Simulation summary

Formula & Space group & System & Method & Defect formation energy [eV] \\
\hline
Mn$_{11}$Ge$_8$ & Pnma, #62 & neutral vacancy on the Mn sublattice, 4c site (0.37, 0.25, 0.49), under Mn-rich conditions & r2SCAN & 0.89 \\